Simulation summary

Cs3Na2InI6 in C2/m, no. 12 / r2SCAN+rVV10 / DOS-weighted average of E − E_VBM over occupied I 5p states -1.65 eV
SrYCuTeS2 in Cmcm / r2SCAN+rVV10 / DOS-weighted average of E − E_VBM over occupied Te 5p states -2.81 eV / 3p orbital population per S atom (occupied states) 5.0 / DOS-weighted average of E − E_VBM over occupied S 3p states -3.34 eV